1. kesterite-type Cu2ZnSnS4: HISS calculated minimum direct band gap 2.099 eV